DFT results

compound; symmetry; system; theory; specific surface energy [J/m2]
Y3PdZn2; P4/mmm; (110) surface, 5.0 Å film; r²SCAN; 1.17